Simulation summary

TaCu3 (space group Pm-3m), on the lattice of TaCo3 by HSE06 -> average DOS within approximately ±0.2 eV of the Fermi level 0.777 states/eV per atom, mean Fermi speed 3.256 10⁵ m/s
GaAgAu2 (space group I4/mmm), in the Pt2AgGa lattice by HSE06 -> theoretical band gap E_g 0.00 eV
SrPdF6 (space group Fm-3m) by LDA (remark: without LO-TO splitting) -> highest-frequency Γ mode without LO–TO splitting 644 cm^-1
SnAg2Se3 (space group Imm2) by r2SCAN -> atomic volume 27.9 Å³ per atom
ZnB2O4 (space group C2/c) by r2SCAN -> atomic volume 8.0 Å³ per atom
Ga2S2Te (space group Cc) by PBEsol -> mean electronic dielectric constant ε_∞ 7.448, direction-averaged n(0) 2.729
GaInGe2O7 (space group Imma) by r2SCAN -> ΔH_f -1.78 eV per atom
Ga2Ni4ZrLa (space group P-6m2) by MACE-MPA-0 (machine-learned potential) -> bulk modulus 99 GPa
GaIn5AsP3Sb2 (space group P1) by PBEsol -> bulk modulus 57 GPa
AlSb (space group P63/mmc) by PBEsol -> frequency of the lowest Γ-point optical mode (negative values denote imaginary frequencies) 105.9 cm^-1
AlLiCs2Cl6 (space group Fm-3m), +2.25% equibiaxial strain in (111) by vdW-DF-cx -> strain energy 4.748 meV/atom, mean in-plane stress σ_∥ (positive = tensile) 1.303 GPa
GaInPoSe2 (space group Cc) by PBEsol -> bulk modulus 18 GPa
SnBePAs (space group I212121) by r2SCAN -> electron band mass 0.32 mₑ
AgCuFr2S3O (space group Cm) by PBEsol -> electron band mass 0.87 mₑ
Ga4SbAsBi2 (space group I-4) by r2SCAN -> Γ-point frequency of the computational cell's topmost phonon branch 235.2 cm^-1, enthalpy of mixing ΔH_mix from the I-42d end members Ga2SbBi and Ga2AsBi 5.250 meV/atom
Al3GaInSb5 (space group Imm2) by r2SCAN -> theoretical band gap E_g 0.95 eV
Bi2Sn2NaK (space group P4mm) by HSE06 -> frequency of the lowest Γ-point optical mode (negative values denote imaginary frequencies) 37.36 cm^-1
Ga3BaSi (space group I4mm) by PBEsol -> average DOS within approximately ±0.2 eV of the Fermi level 0.211 states/eV per atom, G_Hill 41.59 GPa, VRH-averaged elastic modulus E 101.3 GPa, C11 101.1 GPa, C12 43.21 GPa, C13 35.68 GPa
Pt4Ru2ScZr5 (space group I4mm) by SG4 -> ΔH_f -0.84 eV per atom
Ga4In2AuAgLa2 (space group C2), -0.8% equibiaxial strain in (001) by r2SCAN -> average DOS within approximately ±0.2 eV of the Fermi level 0.293 states/eV per atom, strain energy 1.333 meV/atom, mean in-plane stress σ_∥ (positive = tensile) -1.265 GPa
SnZnCa (space group P63mc), under an applied pressure of 0.5 GPa by PBEsol -> frequency of the lowest Γ-point optical mode (negative values denote imaginary frequencies) 90.87 cm^-1
delta-Al3Ni2 by PET-OMat-S (machine-learned potential) -> atomic volume 13.8 Å³ per atom
HgGeS (space group P3m1), -1.2% biaxial strain in the (0001) plane by r2SCAN+rVV10 (remark: without LO-TO splitting) -> highest-frequency Γ mode without LO–TO splitting 386 cm^-1
InAuPt2 (space group P4/mmm) by MACE-MPA-0 (machine-learned potential) -> bulk modulus 170 GPa